{"compound": "Ag3VSe4", "space_group": "P-43m", "method": "rSCAN", "E_f [eV per atom]": -0.4}
{"compound": "Cu2Ge", "space_group": "P4/nmm", "method": "rMS-RPBEl", "remark": "doubtful: it includes the strain energy of another functional's geometry", "E_f [eV per atom]": 0.0}
{"compound": "MgCd2ZnS4", "space_group": "R3m", "method": "WC", "remark": "doubtful: it includes the strain energy of another functional's geometry", "E_f [eV per atom]": -0.9}
{"compound": "Ba2GaAsP", "space_group": "Pmmn", "method": "r2SCAN+SOC", "remark": "doubtful: it includes the strain energy of another functional's geometry", "E_f [eV per atom]": -1.0}